DFT-PBE predicts that ZrSnO4 in C2, monoclinic has a calculated energy gap of 2.6 eV.
DFT-PBE predicts that Hf3ZrSe5Te3 in Pm (-3% biaxial strain in the (001) plane) has a calculated energy gap of 0.0 eV.
PBE0@PBE gives CuAu-ordered GaAs0.5P0.5 (-1.5% biaxial strain in the (001) plane) a calculated energy gap of 2.3 eV. As measured, unstrained GaAs0.5P0.5 (alloy, F-43m) has a band gap of 2.05 eV.
DFT-PBE gives Mn3Zn2In in P4/mmm, tetragonal a calculated energy gap of 0.0 eV.